Calculated properties

[r2SCAN] SnCuPd(001) in I4/mmm, film 6.8 angstroms in thickness (remark: doubtful): near-Fermi-level density of states (DOS, window half-width ≈ 0.2 eV) = 0.447 states/eV per atom